First-principles data

- diamond-cubic Ge (space group Fd-3m), interstitial P, charge +1, no free-carrier scattering, 1e20 defects/cm³: r2SCAN + T-matrix and Boltzmann transport (remark: this method missed its lab check on dopants that give free carriers) lattice thermal conductivity (T = 300 K, boundary mean free path Λ_b = 20 nm) 6.24 W/m-K, lattice thermal conductivity (T = 300 K, boundary mean free path Λ_b = 100 nm) 10.6 W/m-K, lattice thermal conductivity (T = 300 K, boundary mean free path Λ_b = 1000 nm) 13.9 W/m-K
- single Sc atom on suspended graphene with a hexavacancy (one C6 ring missing) whose 6 rim atoms are each saturated with one H: r2SCAN+rVV10 (remark: not checked against measurements) energy barrier for passing through the monolayer from the landing site 0.99 eV
- cubic aluminum (space group Fm3̄m, No. 225), in uniaxial strain normal to (110), lateral lattice held: DFT-r2SCAN longitudinal stiffness coefficient in the linear elastic regime 154 GPa
- oxidation of the Ge–H bond in the Ge cluster model Ge(GeH₃)₂F-H by H₂O₂ in aqueous solution, 3 further explicit waters, etchant at 1 mol/L, multistep oxidation: r2SCAN-D4/SMD//B3LYP-D4 (remark: this method missed its lab check; in ωB97M-V/SMD it lies below a neighboring minimum, so is no barrier from that side) relative Gibbs free energy of TS1 (Ge-O bond forming and 2 H transfers, 25 °C, separated reactants set to zero) 47.2 kJ mol⁻¹
- Pca2₁ Hf₀.₅Zr₀.₅O₂ with 6.25% Y on cation sites, compensated by vacancies on 1.56% of O sites, (111) film at +1% biaxial strain, one quasi-random Hf15Zr15Y2O63 cell, single domain, axis 1 the long one and 3 along the polarization as counted from fluorite: DFT-r2SCAN (remark: not checked against measurements) piezoelectric strain coefficient d33,f of a clamped thin film, normal to the film plane -1.30 pm/V
- a-Si₃N₄ with 4.3 NH₂/nm² and 4.3 NH/nm², reaction N-H* + MoCp2H2 → N-MoH(C5H5)2* + H2 (MoCp2H2 = bis(cyclopentadienyl)dihydridomolybdenum) at a full inhibitor layer of acetylacetone (enol) (bound by Hacac + NH2* → C5H7O2* + NH3; 3.4 per nm²), less one molecule per cell,, 1.16 nm² cell, gas at 10 Pa: transition-state theory on rev-vdW-DF2//r2SCAN+rVV10 (remark: not checked against measurements; a spectator ligand has slipped on or left its metal; an unconfirmed saddle; its edge-sharing tetrahedra may be unusually reactive; one patch of a glass that a learned potential made; the separated products may be too high; the slab has a lower form; with estimated vibrations) log10 of the site-normalized net reaction rate in s⁻¹ at 150 °C, with competing channels neglected -32.8, log10 of the site-normalized net reaction rate in s⁻¹ at 250 °C, with competing channels neglected -26.9, log10 of the site-normalized net reaction rate in s⁻¹ at 350 °C, with competing channels neglected -22.8
- 4H-silicon carbide (space group P6₃mc, No. 186), Se incorporated on the C sublattice (SeC), in its lowest form at each charge: DFT-HSE06 (remark: not checked against measurements) defect level E(+1/0) − E_v, hydrostatic strain with ΔV/V₀ = -1.5% 2.721 eV, defect level E(+1/0) − E_v, hydrostatic strain with ΔV/V₀ = +1.5% 2.684 eV, defect level E(+1/0) − E_v, (001) biaxial strain of -2% 2.679 eV, defect level E(+1/0) − E_v, (001) biaxial strain of +2% 2.524 eV, CTL (+1/0) from the valence band edge at -1% strain, [100] uniaxial loading, most favourable orientation 2.630 eV, CTL (+1/0) from the valence band edge at +1% strain, [100] uniaxial loading, most favourable orientation 2.640 eV
- fluorite ceria, Ba incorporated on the Ce sublattice (BaCe), in the growth that favours it most, with chemical potentials relative to the elements of -4.87 eV for Ba and -8.97 eV for Ce: r2SCAN with HSE06 band edges (remark: not checked against measurements) formation energy in the +2 charge state with the Fermi level at the valence band maximum 1.69 eV, formation energy in the 0 charge state with the Fermi level at the valence band maximum 3.55 eV, formation energy in the -1 charge state with the Fermi level at the valence band maximum 5.03 eV, formation energy in the -2 charge state with the Fermi level at the valence band maximum 5.75 eV, defect formation energy at mid-gap 2.12 eV
- non-crystalline InGaZnO₄ formed by cooling at 3 kelvin per picosecond, O atom (bonded to 2 In and 2 Zn; 3.58 Å from the defect) at an O vacancy (charge 0; the missing O was bonded to 1 Ga and 2 Zn; nearest metals Ga at 1.4 Å, Zn at 1.8 Å, Zn at 1.9 Å, Ga at 2.9 Å and Ga at 3.0 Å): LAK on r2SCAN geometries (remark: such values missed their lab check; a learned potential made the glass) C_Q(¹⁷O) -1.89 MHz
- bare Mo(110), reaction ZnEt2 → C4H9Zn* + H* (by C-H scission; ZnEt2 = diethylzinc), 1.12 nm² cell: RPBE//r2SCAN+rVV10 (remark: not checked against measurements; other bonds change too) ΔE_r for forming the adsorbed products from the non-interacting reactants, with the surface annealed -1.48 eV
- TaCl₅⁻ production from (TaCl₅)2(g) by electron attachment with loss of neutral TaCl₅: r2SCAN-D4//ωB97X-D3(BJ) (remark: not checked against measurements) thermodynamic energy threshold E_thr at 0 K -1.73 eV
- cubic aluminum arsenide (space group F4̄3m, No. 216), ISF lying in the (111) plane, with 2×10²⁰ free electrons per cm³: DFT-r2SCAN (remark: not checked against measurements) fault energy per unit area 32.5 mJ/m²
- cluster of 6 ruthenium atoms on the (101) face of α-cristobalite SiO₂ bearing 4.9 NH₂ groups per square nanometer, lowest form found, unreacted with the surface: r2SCAN+rVV10 (remark: this method missed its lab check; may include a change of the surface itself; rests on an intact structure that is metastable against reacting with the surface; the surface is metastable, as it has a lower form) binding energy relative to separate adsorbed clusters of 3 and 3 atoms (positive if bound) 5.09 eV
- AlH₂Cl adsorbed on the Al/Ni-terminated NiAl(110) surface: detailed balance with unit sticking on RPBE//rev-vdW-DF2 (remark: the same calculation in rev-vdW-DF2 missed its lab check on binding energies) log10 of the desorption rate constant in s⁻¹ at 200 °C 2.6, log10 of the desorption rate constant in s⁻¹ at 300 °C 5.0, log10 of the desorption rate constant in s⁻¹ at 400 °C 6.7
- dissociation of adsorbed SiCl₃F into SiCl₂F* and Cl* on Si-terminated C54 TiSi₂(111): r2SCAN+rVV10//rev-vdW-DF2 (remark: the same calculation in rev-vdW-DF2 missed its lab check) barrier height from the adsorbed reactant to the transition state 0.83 eV, E_a,app (from the gas-phase reactant) 0.46 eV
- clean Si(111)-2×2 with adatoms, band of the twist of SiH2 bonded to C and Si (mixed with the rock of CH3 bonded to Si; one mode per cell) at the reacting site after the step SiH3CH3(g) → SiH2CH3* + H* (at an adatom and the nearest rest atom (bare Si and bare Si)), 1.5 nm² cell: DFT-PBEsol (remark: not checked against measurements; the product may have lower forms; rough, from few k-points) IR intensity per cell summed over both in-plane directions 2.0 km/mol